Simulation summary

Task: estimate the DFT-r2SCAN result for the Mössbauer hyperfine parameters of 119Sn in SrRuIrSn$_{2}$ (#129).
Answer: mean IS (vs. CaSnO$_{3}$ or SnO$_{2}$) 1.63 mm/s

Q: What does DFT-r2SCAN give for the Mössbauer hyperfine parameters of 119Sn in YZnSn$_{2}$ (#129)?
A: The mean IS (vs. CaSnO$_{3}$ or SnO$_{2}$) is 2.13 mm/s.

Q: What does DFT-r2SCAN give for the Mössbauer hyperfine parameters of 119Sn in Ca$_{2}$MgCu$_{3}$Sn$_{4}$ (#115)?
A: The mean IS (vs. CaSnO$_{3}$ or SnO$_{2}$) is 1.89 mm/s.

Q: What does r2SCAN+rVV10 give for the Mössbauer hyperfine parameters of 119Sn in MnSn$_{2}$Te$_{3}$ (#62)?
A: The mean IS (vs. CaSnO$_{3}$ or SnO$_{2}$) is 3.46 mm/s.

Task: estimate the DFT-r2SCAN result for the Mössbauer hyperfine parameters of 119Sn in Sr$_{2}$NiSn$_{2}$ (#12).
Answer: mean IS (vs. CaSnO$_{3}$ or SnO$_{2}$) 1.97 mm/s

Q: What does DFT-r2SCAN give for the Mössbauer hyperfine parameters of 119Sn in LaIr$_{2}$Sn$_{2}$ (#129)?
A: The mean IS (vs. CaSnO$_{3}$ or SnO$_{2}$) is 1.52 mm/s.

Q: What does DFT-r2SCAN give for the Mössbauer hyperfine parameters of 119Sn in Ba$_{2}$PdSn$_{3}$ (#69)?
A: The mean IS (vs. CaSnO$_{3}$ or SnO$_{2}$) is 2.02 mm/s.

Q: What does r2SCAN+rVV10 give for the 119Sn Mössbauer spectrum of GaSn2Bi (R3m)?
A: The mean IS (vs. CaSnO$_{3}$ or SnO$_{2}$) is 2.62 mm/s.

Q: What does r2SCAN+rVV10 give for the Mössbauer hyperfine parameters of 119Sn in GaSn$_{4}$Sb$_{5}$ (#160)?
A: The mean IS (vs. CaSnO$_{3}$ or SnO$_{2}$) is 2.41 mm/s.

Task: estimate the DFT-r2SCAN result for the 119Sn Mössbauer spectrum of FePd12Sn3 (P4/mmm).
Answer: mean IS (vs. CaSnO$_{3}$ or SnO$_{2}$) 1.68 mm/s

Q: What does DFT-r2SCAN give for the 119Sn Mössbauer spectrum of Ca4NiSn8 (Pmm2)?
A: The mean IS (vs. CaSnO$_{3}$ or SnO$_{2}$) is 2.29 mm/s.

Task: estimate the DFT-r2SCAN result for the Mössbauer hyperfine parameters of 119Sn in LaNbPt$_{2}$Sn$_{2}$ (#31).
Answer: mean IS (vs. CaSnO$_{3}$ or SnO$_{2}$) 1.68 mm/s

Q: What does DFT-r2SCAN give for the Mössbauer hyperfine parameters of 119Sn in Sr$_{3}$Co$_{2}$Sn$_{7}$ (#65)?
A: The mean IS (vs. CaSnO$_{3}$ or SnO$_{2}$) is 2.18 mm/s.

Q: What does r2SCAN+rVV10 give for the Mössbauer hyperfine parameters of 119Sn in MgHgSn$_{2}$As$_{4}$ (#82)?
A: The mean IS (vs. CaSnO$_{3}$ or SnO$_{2}$) is 1.79 mm/s.

Q: What does r2SCAN+rVV10 give for the Mössbauer hyperfine parameters of 119Sn in Sn$_{3}$Bi (#123)?
A: The mean IS (vs. CaSnO$_{3}$ or SnO$_{2}$) is 2.49 mm/s.

Q: What does DFT-r2SCAN give for the Mössbauer hyperfine parameters of 119Sn in Sn$_{3}$MoF$_{9}$ (#9)?
A: The mean IS (vs. CaSnO$_{3}$ or SnO$_{2}$) is 3.42 mm/s.